crystal  case  theory  remark  incorporation energy of S in place of Si (vs. gaseous H2S less H2 for S, crystalline Si for the removed atom) [eV]
C49-TiSi2(021), Si-terminated, with one Si at 5.4 Å depth replaced by S  cell axes ordered a < c < b  BEEF-vdW on rescaled rev-vdW-DF2 geometries  the same calculation in rev-vdW-DF2 missed its lab check on pure metals; the real surface would probably be partly covered by its own adatoms  0.52